Computed values

decomposition of surface-bound MoO₂I₂ to surface-bound MoO₂I and I on Mo(110) with 8.9 coadsorbed C atoms per nm², in-plane cell area 1.12 nm² by optB88-vdW//rev-vdW-DF2 (remark: the same calculation in rev-vdW-DF2 missed its lab check on clean surfaces' barriers; the surface itself rearranges; the layer rearranges into a higher form than its reference, and a lower one may exist; the layer has a lower arrangement that the search missed; may include a further rebuilding of the surface; the products may have a lower form, or attract; the top lies below the separated reactants or products) → reverse barrier height, Eb,rev, from products at infinite separation on the surface -0.01 eV
dissociation of adsorbed H₂ into 2 H adatoms on Si-terminated tetragonal MoSi₂(112) at an initial H coverage of 9.7 nm⁻², in-plane cell area 1.24 nm² by RPBE//rev-vdW-DF2 (remark: the surface itself rearranges; the barrier may be too high, as the path starts above the reactants' lowest state; the layer rearranges into a higher form than its reference, and a lower one may exist; DFT didn't follow the whole path) → reverse barrier height, Eb,rev, from products at infinite separation on the surface 1.27 eV
the reaction CHCHCHC* → CHCHC* + CH* on Ru(0001) precovered with 11.8 O per nm², 1.02 nm² cell by r2SCAN+rVV10//rev-vdW-DF2 (remark: the same calculation in rev-vdW-DF2 missed its lab check on clean surfaces' barriers; the layer rearranges into a higher form than its reference, and a lower one may exist) → reverse barrier height, Eb,rev, from products at infinite separation on the surface 0.92 eV
reaction NiCl* → Ni* + Cl* on Al/Ni-terminated NiAl(110) precovered with 6.4 CH per nm², in-plane cell area 0.94 nm² by r2SCAN+rVV10//rev-vdW-DF2 (remark: the same calculation in rev-vdW-DF2 missed its lab check on clean surfaces' barriers; the layer rearranges into a lower form than its reference; the surface itself rearranges; the layer has a lower arrangement that the search missed; counts from the reactant's rearranged layer) → reverse barrier height, Eb,rev, from products at infinite separation on the surface 0.37 eV
the reaction Si2H6* → SiH3SiH2* + H* on Rh(111) precovered with 1.9 acac per nm², 1.57 nm² cell, acac: acetylacetonate by RPBE//rev-vdW-DF2 (remark: a bond is so stretched that an adsorbate may be little more than its pieces; an adsorbed state may be short-lived; the saddle is mainly another motion than the bond's breaking) → reverse barrier height, Eb,rev, from products at infinite separation on the surface 4.13 eV
the reaction HI* → H* + I* on Al-terminated θ-CuAl2(001) precovered with 13.7 O per nm², 1.46 nm² cell by r2SCAN+rVV10//rev-vdW-DF2 (remark: the same calculation in rev-vdW-DF2 missed its lab check on clean surfaces' barriers; the surface itself rearranges; the layer rearranges into a lower form than its reference; the layer has a lower arrangement that the search missed; the barrier may be far too high, as the path may not begin at the reactant's lowest pose; the saddle has no imaginary mode on a rigid slab; counts from the reactant's rearranged layer; the top may be too high, as its layer is in a higher form than the reactant's; may include a further rebuilding of the surface; the saddle is mainly another motion than the bond's breaking) → reverse barrier height, Eb,rev, from products at infinite separation on the surface 3.57 eV
reaction Co(CH2CHCH2)(CO)3* → Co(CH2CHCH2)(CO)2* + CO* on Co/Si-terminated CoSi(100) precovered with 3.8 CO per nm², in-plane cell area 1.56 nm² by RPBE//rev-vdW-DF2 (remark: an adsorbed state may be short-lived; the barrier may be too high, as the path starts above the reactants' lowest state; an earlier saddle may be higher) → reverse barrier height, Eb,rev, from products at infinite separation on the surface 2.33 eV
BH* dissociation into B* and H* on F-covered Ir(211) (14.6 F atoms nm⁻²), in-plane cell area 1.09 nm² by rev-vdW-DF2 (remark: this method missed its lab check on clean surfaces' barriers; the layer rearranges into a higher form than its reference, and a lower one may exist; an adsorbed state may be short-lived; the layer has a lower arrangement that the search missed; the layer rearranges into a lower form than its reference; the products may have a lower form, or attract; the top lies below the separated reactants or products) → reverse barrier height, Eb,rev, from products at infinite separation on the surface -0.44 eV